hydroxylated rutile SnO2(110) with 4.7 terminal OH and 4.7 bridging OH per nm², reaction O-H* + O-GaEt2* → (O)2GaEt* + C2H6 (later ligand exchange; following O-H* + GaEt3 → O-GaEt2* + C2H6; the grafted Ga is bonded to one O and one OH of the surface), 1.29 nm² cell; HSE06-D3(BJ)//r2SCAN+rVV10 (remark: not checked against measurements; sensitive to the slab's thickness); ΔEr at the best site identified, products at infinite separation 0.31 eV
initially bare TiN(111), ending in Ti, then modified (N replaced by 3 Cl: 1.1 per nm²), recoil ejection of Cl from the surface, kick along the outward normal to the Cl atom, which has 3 Cl-Ti bonds to the surface and is outermost, 0.93 nm² cell at 0 K, one trajectory after a recoil of 5.44 eV; r2SCAN molecular dynamics; outward normal displacement of Cl at t = 9.78 fs 0.52 Å; outward normal displacement of Cl at t = 21.14 fs 1.05 Å; outward normal displacement of Cl at t = 34.5 fs 1.58 Å; outward normal displacement of Cl at t = 47.62 fs 2.03 Å; outward normal displacement of Cl at t = 64.46 fs 2.51 Å; outward normal displacement of Cl at t = 86.91 fs 3.06 Å
F adsorbed on clean ZrN(100), coverage 9.5 nm⁻², removal of one surface atom as ZrF4(g), 0.84 nm² cell; RPBE//r2SCAN+rVV10 (remark: not checked against measurements; a rebuilt layer, which a real surface needn't reach; an upper bound; its electronic state is in doubt); energy required for removal at the least strongly held site found, any ligands being taken from the surface 2.14 eV
non-crystalline Hf2Si2O5N2, reaction Si-O + HCl → Si-Cl + H-O of one molecule with one Si-O bond, at one 1.61 Å bond picked for a low transition state, with the attacked Si bonded to 3 O and 1 N, and the leaving O to 2 Si at an angle of 176° to the bond, at the transition state; r2SCAN+rVV10 (remark: a learned potential made the glass; the attacked bond doesn't fully break; a higher saddle may lie on the way); wavenumber of the imaginary mode with the remaining glass immobilised 413 cm⁻¹; distance of the departing oxygen atom from the attacked silicon atom 1.74 Å; distance of the molecule's chlorine atom from the attacked silicon atom 2.58 Å; separation between the incoming molecule's Cl and the transferred H 1.61 Å; distance between the leaving O and the transferred H 1.18 Å
near-interface H interstitial in Si3N4/Si(111), 1.3 Å into the amorphous Si3N4 from interface 2, bonded to 1 N at charge +1, bonded to 1 N at charge -1, Fermi level at the VBM of Si, against H2 molecules; HISS (remark: one site in one model; its rebonding leaves an atom further out short of a bond; the H stays a proton, with its electrons on the stack's own atoms; not checked against measurements); formation energy (q = 0) 0.61 eV
diamond cubic Si [Fd-3m], Al on Si's site next to interstitial Ni, net spin 1 μB at charge 0 and 0 μB at charge -1; HISS (remark: this method missed its lab check); (0/1−) CTL above the VBM 1.00 eV; (0/1−) CTL below the CBM 0.43 eV
free-standing HfO2 slab (parent phase: tetragonal P42/nmc, orientation: (101), cation layers: 6), indexed on a 3.6 × 3.6 × 5.2 Å cell, with 2 H2O taken up on each face, doped with 2 N for O and 1 O vacancy per 45 Å² cell, dopants in the second cation layer at the face with the lower vacuum level before doping; LDA on r2SCAN+rVV10 geometries (remark: the same calculation in r2SCAN+rVV10 missed its lab check; includes the doped film's leaving its phase); E_seg relative to the film center (negative favors segregation) 0.024 eV per N
amorphous In-Ga-Zn-O (In:Ga:Zn = 1:4:1), O atom (bonded to 1 In and 3 Ga at 1.95 to 2.30 Å), defect-free, quenched sample 5; r2SCAN (remark: such values missed their lab check; a learned potential made the glass); ¹⁷O quadrupolar coupling constant C_Q 2.11 MHz; quadrupolar asymmetry 0.50
clean GaN(10-10), band of the rock of CH3 bonded to Si (the 3rd highest in wavenumber of 3 such; one mode per cell) at the reacting site after the step SiMe3(NMe2) → SiMe3* + NMe2*, 1.0 nm² cell; PBEsol (remark: the product may have lower forms); vibrational frequency in the harmonic approximation 626 cm⁻¹
substitutional La on the Ni site in amorphous Ni50Zr50, mean over sites; RPBE on r2SCAN geometries (remark: the same calculation in r2SCAN missed its lab check; a learned potential made the glass; only 1 site gave a value; sites were chosen for an easy hop of the host's atom); difference in vacancy-mediated diffusion activation energy from Ni self-diffusion, taken as barrier difference less vacancy binding energy -0.61 eV
amorphous In-Ga-Zn-O (In:Ga:Zn = 3:2:1), O atom (bonded to 2 Ga and 1 Zn; 2.37 Å from the defect) at an O vacancy holding two H (charge +2; as one H on metal and a hydroxyl; the missing O was bonded to 2 In and 1 Ga; nearest metals In at 2.0 Å, In at 2.1 Å, Ga at 2.8 Å, Ga at 3.0 Å and Ga at 3.4 Å); r2SCAN (remark: not checked against measurements; a learned potential made the glass; without the cell's charged background, about 0.2 eV higher per unit of positive charge; with the core hole its sign may differ); initial-state O 1s core-level binding energy shift relative to the O average in the defect-free film 0.33 eV; O 1s BE shift (initial state only, same atom, defective minus pristine) 0.03 eV
amorphous ternary oxide containing indium and zinc in a mole ratio of 5 to 1, O atom (bonded to 2 In and 2 Zn; 3.20 Å from the defect) at interstitial H (charge +1; as a hydroxyl; nearest metals Zn at 2.5 Å, Zn at 2.5 Å, In at 2.7 Å, In at 2.7 Å and In at 2.8 Å); r2SCAN (remark: such values missed their lab check; a learned potential made the glass); ¹⁷O quadrupolar coupling constant C_Q 4.18 MHz; quadrupolar asymmetry 0.64
gas-phase oxidative addition Rh(MeCp) + HBr → RhH(MeCp)Br; ωB97X-D3(BJ); net charge on the Rh atom in reactant 1 by Hirshfeld partitioning 0.23 e; Br–H interatomic distance for the bond undergoing reaction in the second reactant 1.42 Å; Mayer bond order in reactant 2 of the Br–H bond involved in the reaction 0.99; Hirshfeld charge on Br in the second reactant -0.10 e
amorphous Ga-Zn oxide (Ga:Zn = 1:2), Zn atom (bonded to 4 O; 2.46 Å from the defect) at interstitial H (charge +1; as a hydroxyl; nearest metals Zn at 2.4 Å, Zn at 2.5 Å, Ga at 2.6 Å, Zn at 2.7 Å and Ga at 3.4 Å); LAK on r2SCAN geometries (remark: such values missed their lab check; a learned potential made the glass; includes a lasting rearrangement of the glass); ⁶⁷Zn quadrupole coupling C_Q (eQV_zz/h) 30.1 MHz
Zn on Hf's site in free-standing monolayer 1T-HfS2; HSE06; highest accessible stable charge state q 2 e; most negative stable charge state -2 e
unsupported 12-cation-layer (011) slab cleaved from ferroelectric o-Hf0.5Zr0.5O2 (Pca21), polar axis c, Hf and Zr in alternate planes, bare; one-shot HSE06 on r2SCAN+rVV10 orbitals and geometries (remark: this method missed its lab check; it may have no barrier to the lower form; only metastable; the k-mesh can miss a band edge); ionization energy from the bulk VBM at the positive polar surface 5.75 eV; bulk-referenced ionization potential of the negatively polarized surface 8.74 eV
P-4m2 phase of GaAlAs2 with sulfur substituted for 3.12% of its arsenic atoms (6.8×10²⁰ dopants per cm³), ordered alloy, periodic array of neutral dopants, at the undoped r2SCAN lattice, no spin-orbit coupling; TASK on r2SCAN geometries (remark: not checked against measurements); conduction band energy at the Γ point with respect to the CBM in the pristine host 0.160 eV; change from undoped to doped in the band-edge-referenced energy of the conduction valley at k = 0 -0.012 eV; energy of the conduction-band valley at fractional position 0.94 along the Γ→M line relative to the conduction-band minimum, undoped host 0.352 eV; doping-induced change in the energy of the conduction valley at 0.94 of the way along Γ→M relative to the CBM 0.034 eV
gas-phase addition Mo((CH3)3CN)2Cl2 + BH3 → MoH(BH2NC(CH3)3)((CH3)3CN)Cl2; ωB97X-D3(BJ); molar entropy of the transition structure for elementary step 2 of 2 on the singlet PES relative to the separated reactants (298 K, 1 bar) -171.5 J/(mol K); ZPE(TS) − ΣZPE(separated reactants) for step 2 of 2 on the singlet path 12.7 kJ/mol
a single Au adatom at an A step (with a square microfacet) of Ir(111); r2SCAN+rVV10 (remark: this method missed its lab check on metal adatoms); adatom binding energy at the foot of the step, relative to the free atom (negative if bound) -4.330 eV
zinc-blende InP [F-43m], O on P's site next to S on P's site, charge +1, spin 1/2, about Cs symmetry, nucleus: O with 4 In at 2.30 to 2.31 Å, part of the defect, 2.31 Å from the atom with the most spin; DD-PBE0 on HSE06 geometries (remark: this charge is never the stable one); a_iso(¹⁷O) -308 MHz; anisotropic ¹⁷O hyperfine coupling constant b (A∥ = a + 2b) -1.40 MHz; nuclear quadrupole coupling constant of ¹⁷O -0.20 MHz; atomic spin population (Voronoi partitioning) 0.099 electrons
4H-SiC(0001) surface with every top-layer Si capped by one H, after 6.1 H per nm² are exchanged for Br, 0.98 nm² cell; r2SCAN+rVV10 (remark: on the hexagonally stacked one of this polytype's two terraces); mean Bader charge before modification of surface Si bonded to 1 Br of the added atoms 2.87 e; ⟨q_Bader⟩ after modification, surface Si coordinated by 1 added Br 2.85 e; average backbond length to C before the modification for surface Si bound to 1 of the added Br (intact backbonds only) 1.879 Å; dbb(Si–C), mean over intact back bonds, after modification, surface Si bonded to 1 added Br 1.875 Å
gaseous Mg(NH2)(OiPr), name: amido(isopropoxo)magnesium; binary-encounter-Bethe (BEB) theory on G0W0 levels//ωB97X-D3(BJ) (remark: not checked against measurements); total ionization cross section at an incident electron energy of 70 eV 16.6 Å²; total ionization cross section at an incident electron energy of 100 eV 16.1 Å²; total ionization cross section at an incident electron energy of 200 eV 12.8 Å²; total ionization cross section at an incident electron energy of 500 eV 7.47 Å²; total ionization cross section at an incident electron energy of 1000 eV 4.52 Å²
non-defective Si-O bond near the SiO2-on-4H-SiC interface (polar faces, model 4), 1.4 Å into the amorphous SiO2 from interface 1, the Si face, (0001), of 4H-SiC against SiO2, total charge 0, reaction: Si-O + H2O → Si-OH + H-O; RPBE (remark: one path at one site in one model; not checked against measurements); relative energy of the initial state (zero: separated neutral site and H2O gas molecule) 0.32 eV; energy at the top of the minimum-energy path relative to the unreacted neutral site and isolated H2O 1.91 eV; final-state energy on the reaction path, measured from the unreacted neutral site and isolated H2O 1.40 eV
bare θ-TaN(0001), ending in Ta, surface Ta atom (bonded to H and 3 N, and to C of the adsorbate; level with the adsorbate-free surface's top heavy atom) beside reacted HCOOH (split into CH2O (on Ta) and O (on Ta)), coverage 1.12 per nm²; PBEsol ΔSCF on r2SCAN+rVV10 geometries (remark: its lab check passed, but had no case like this; the surface is metastable, as it has a lower form; its calibration, in a metal, may not carry over; other products may be lower); binding energy of the Ta 4f7/2 photoemission line (zero at the Fermi level, calibrated using one measured line) 22.72 eV